DFT results

At the PET-OMat-S (machine-learned potential) level, a 2D slab of Sn₂ReWS₈ shows an energy of mixing from SnReS4 and SnWS4 as such sheets of -4.437 meV/atom.